Crystal & Case & Theory & Remark & Calculated Eg(doped) − Eg(undoped), taken between host-like band edges [eV] \\
\hline
InAlP2 (P-4m2) containing 1.4×10²¹ Sn atoms/cm³ in place of 12.5% of the In atoms & ordered alloy, neutral dopants in a periodic supercell, undoped r2SCAN lattice parameters, without SOC & TASK on r2SCAN geometries & the same calculation in HSE06 missed its lab check; the band edge that is followed isn't the host's outermost in this method; its carriers are neither clearly free nor bound & -0.069 \\
tetragonal SnO2 (P42/mnm) with 3.12% of the O atoms replaced by Se (1.7×10²¹ cm⁻³) & neutral dopants repeated periodically, r2SCAN lattice constants of the undoped host, site symmetry m (Cs), SOC neglected & r2SCAN & the same calculation in HSE06 missed its lab check; another form is close in energy, and other methods may prefer it; other states lie between the host-like edges & 0.331 \\
SiGe (F-43m) with Pb on 1.56% of the Ge sites (3.7×10²⁰ cm⁻³) & ordered alloy, periodic array of neutral dopants, at the undoped r2SCAN lattice, no spin-orbit coupling & TASK on r2SCAN geometries & the same calculation in HSE06 missed its lab check & -0.032 \\
nitrogen-doped CdTe (F-43m) with a dopant concentration of 4.5×10²⁰ atoms/cm³ (3.12% of the tellurium replaced) & non-SOC calculation, ordered array of charge-neutral dopants, undoped r2SCAN+rVV10 cell parameters & LAK on r2SCAN geometries & the same calculation in HSE06 missed its lab check & -0.239 \\
germanium-doped cubic SrTiO3 (space group Pm-3m), 12.5% Ti-site substitution, 2.1×10²¹ cm⁻³ & neutral dopants arranged periodically, fixed undoped r2SCAN cell, without spin-orbit interaction & r2SCAN & the same calculation in HSE06 missed its lab check & 0.032 \\
2H-WSe2 (P63/mmc) substitutionally doped with rhenium to 5.0×10²⁰ cm⁻³ (3.12% of the tungsten sites) & bulk, neutral dopants in a periodic supercell, pristine r2SCAN+rVV10 lattice constants, C2v site symmetry, SOC neglected & LAK on r2SCAN+rVV10 geometries & not checked against measurements; another form is close in energy, and other methods may prefer it; other states lie between the host-like edges & 0.027 \\
Zn-doped γ-InSe (space group R3m), 3.12% Zn on the In sublattice, 5.3×10²⁰ cm⁻³ & 3D bulk layered phase, charge-neutral ordered dopants, site bonded to 3 Se and 1 In, lower half of its layer along z, undoped r2SCAN+rVV10 cell, 3m dopant site, no spin-orbit & r2SCAN on r2SCAN+rVV10 geometries & the same calculation in HSE06 missed its lab check; another form is close in energy, and other methods may prefer it & -0.045 \\
α-Ga2O3 (R-3c) with Zr on 3.12% of the Ga sites (1.3×10²¹ cm⁻³) & periodic array of neutral dopants, at the undoped r2SCAN lattice, no spin-orbit coupling & HSE06 on r2SCAN geometries & this method missed its lab check & 0.007 \\
germanium-doped InSb (F-43m) with a dopant concentration of 2.3×10²⁰ atoms/cm³ (1.56% of the antimony replaced) & non-SOC calculation, ordered array of charge-neutral dopants, undoped r2SCAN+rVV10 cell parameters & TASK on r2SCAN geometries & the same calculation in HSE06 missed its lab check & -0.019 \\
Si3Ge (P-4m2) with Pb on 2.08% of the Si sites (7.5×10²⁰ cm⁻³) & ordered alloy, periodic array of neutral dopants, site beside 2 Si and 2 Ge, at the undoped r2SCAN lattice, site symmetry mm2, no spin-orbit coupling & r2SCAN & the same calculation in HSE06 missed its lab check; another form is close in energy, and other methods may prefer it & -0.041 \\
tellurium-doped AlSb (F-43m) with a dopant concentration of 5.4×10²⁰ atoms/cm³ (3.12% of the antimony replaced) & non-SOC calculation, ordered array of charge-neutral dopants, undoped r2SCAN+rVV10 cell parameters & HSE06 on r2SCAN geometries & this method missed its lab check & -0.008 \\
2H-WSe2 (P63/mmc) substitutionally doped with silicon to 6.7×10²⁰ cm⁻³ (2.08% of the selenium sites) & bulk layered material, ordered neutral dopants, lattice constants fixed at pristine r2SCAN+rVV10 values, SOC neglected & LAK on r2SCAN+rVV10 geometries & not checked against measurements; other states lie between the host-like edges & 0.091 \\